Simulation summary

Formula & Case & Method & Remark & Result \\
\hline
amorphous SiO2 with 4.1 OH/nm² & reaction O-H* + Ru(EtCp)(dmpd) → O-Ru(EtCp)* + Hdmpd (Ru(EtCp)(dmpd) = (2,4-dimethylpentadienyl)(ethylcyclopentadienyl)ruthenium) at a full inhibitor layer of bis(dimethylamino)dimethylsilane (bound by SiMe2(NMe2)2 + H* → SiC4H12N* + C2H7N; 2.1 per nm²), less one molecule per cell,, surface cell area 1.45 nm² & rev-vdW-DF2//r2SCAN+rVV10 & not checked against measurements; from a constrained structure, not a true saddle; one patch of a glass that a learned potential made; the reference layer relaxed to a lower form; the slab has a lower form & ETS − E(separated reactants) 0.43 eV; activation barrier from the adsorbed state 1.23 eV; ΔETS = ETS(with inhibitor) − ETS(without inhibitor), best site on each surface 0.93 eV \\
amorphous HfO2 with 6.7 OH/nm² & reaction Hf(NMe2)4 → HfC8H24N4(H)* (in which the surface's O-H bond parts, with what it took from the surface in brackets; Hf(NMe2)4 = tetrakis(dimethylamido)hafnium) at a full inhibitor layer of pivalic acid (bound by tBuCOOH + OH* → C5H9O2* + H2O; 3.3 per nm²), surface cell area 1.19 nm² & rev-vdW-DF2//r2SCAN+rVV10 & not checked against measurements; an unconfirmed saddle; one patch of a glass that a learned potential made & ETS − E(separated reactants) 1.39 eV; activation barrier from the adsorbed state 1.94 eV; ΔETS = ETS(with inhibitor) − ETS(without inhibitor), best site on each surface 3.27 eV \\
amorphous Al2O3 with 7.2 OH/nm² & reaction [C4H9O3P]H* + MoCl5 → [C4H9O3P]MoCl4* + HCl at a full inhibitor layer of butylphosphonic acid (bound by BuPO3H2 + OH* → PC4H10O3* + H2O; 5.4 per nm²), less one molecule per cell,, surface cell area 1.11 nm² & optB88-vdW//r2SCAN+rVV10 & not checked against measurements; from a constrained structure, not a true saddle; one patch of a glass that a learned potential made; the reference layer relaxed to a lower form; the slab has a lower form; the true top may be higher & ETS − E(separated reactants) -0.86 eV; activation barrier from the adsorbed state 0.65 eV \\
a-Si3N4 with 4.3 NH2/nm² and 4.3 NH/nm² & reaction Mo(MeCp)(CO)2(NO) → Mo(MeCp)(CO)(NO)* + CO (Mo(MeCp)(CO)2(NO) = dicarbonyl(methylcyclopentadienyl)(nitrosyl)molybdenum) at a full inhibitor layer of acetylacetone (enol) (bound by Hacac + NH2* → C5H7O2* + NH3; 3.4 per nm²), less one molecule per cell,, surface cell area 1.16 nm² & HSE06-D3(BJ)//r2SCAN+rVV10 & not checked against measurements; an unconfirmed saddle; its edge-sharing tetrahedra may be unusually reactive; one patch of a glass that a learned potential made; the slab has a lower form & ETS − E(separated reactants) 1.78 eV; activation barrier from the adsorbed state 2.62 eV; ΔETS = ETS(with inhibitor) − ETS(without inhibitor), best site on each surface 1.50 eV \\
clean Ru(0001) & reaction C4H10O3P* + H2 → BuPO3H2 + H* at a full inhibitor layer of butylphosphonic acid (bound by BuPO3H2 → PC4H10O3* + ½ H2; 5.7 per nm²), surface cell area 1.57 nm² & optB88-vdW//r2SCAN+rVV10 & r2SCAN+rVV10 missed its lab check on layers' densities and losses & ETS − E(separated reactants) 0.83 eV; ΔE_rxn (separated reactants → adsorbed products) 0.62 eV; energy of the separated products relative to the separated reactants, with surface annealing 1.24 eV \\
clean Mo(110) & reaction Mo(CO)6 → Mo(CO)5* + CO* at a full inhibitor layer of 1-octanethiol (bound by OctSH → C8H17S* + ½ H2; 5.9 per nm²), surface cell area 1.54 nm² & r2SCAN+rVV10 & not checked against measurements; the inhibitors move aside, over an unknown barrier; the top may be a constrained point on the way into the layer & ETS − E(separated reactants) 5.93 eV; ΔETS = ETS(with inhibitor) − ETS(without inhibitor), best site on each surface 11.24 eV \\
clean W(110) & reaction HfCp(NMe2)3 → C11H22HfN3* + H* (by C-H scission; HfCp(NMe2)3 = (cyclopentadienyl)tris(dimethylamido)hafnium) at a full inhibitor layer of benzaldehyde (bound by benzaldehyde → C7H5O* + ½ H2; 2.0 per nm²), less one molecule per cell,, surface cell area 1.48 nm² & optB88-vdW//r2SCAN+rVV10 & not checked against measurements; an unconfirmed saddle & ETS − E(separated reactants) -1.53 eV; activation barrier from the adsorbed state 0.43 eV; ΔETS = ETS(with inhibitor) − ETS(without inhibitor), best site on each surface 0.99 eV \\